DFT results

DFT-PBEsol predicts that Pb3SnSe2S2 (C2/m) has an energy of formation of -0.52 eV/atom.

rev-vdW-DF2 predicts that CuRu4Ti3 (No. 166) (remark: doubtful: it includes the strain energy of another functional's geometry) has an energy of formation of -0.48 eV/atom.

hybrid DFT (HSE06) predicts that AsInS (No. 11) has an energy of formation of -0.37 eV/atom.

WC gives CGa2Mn2Y (No. 123) (remark: doubtful: it includes the strain energy of another functional's geometry) an energy of formation of -0.37 eV/atom.

PET-OMAD-S (machine-learned potential) gives Al2IrPt (No. 67) an energy of formation of -0.85 eV/atom.

optPBE-vdW predicts that Ga3I4InTe4 (No. 1) has an energy of formation of -0.56 eV/atom.

PET-OMAD-S (machine-learned potential) gives AgHfTa (No. 129) an energy of formation of -0.08 eV/atom.

DFT (r2SCAN) predicts that AuCd5Pd2 (No. 65) has an energy of formation of -0.28 eV/atom.

DFT (r2SCAN) gives SrCa2TeSe2 (Cm) an energy of formation of -2.18 eV/atom.

PET-OMAD-S (machine-learned potential) predicts that Cs3KSe2 (No. 115) has an energy of formation of -1.08 eV/atom.

hybrid DFT (HSE06) gives HfLi2Zn3 (No. 123) an energy of formation of -0.13 eV/atom.

vdW-DF3-opt2 predicts that ZrScInAl (I4/mmm) has an energy of formation of -0.42 eV/atom.

hybrid DFT (HSE06) gives Ba2LaO4Sr (No. 12) an energy of formation of -2.69 eV/atom.

r²SCAN+rVV10 gives V6AlZn (Amm2) (remark: doubtful: it includes the strain energy of another functional's geometry) an energy of formation of -0.09 eV/atom.

DFT-PBEsol predicts that Fe2SnSi3 (I4mm) has an energy of formation of -0.27 eV/atom.

hybrid DFT (HSE06) predicts that AgAl (No. 51) (remark: doubtful: it includes the strain energy of another functional's geometry) has an energy of formation of -0.02 eV/atom.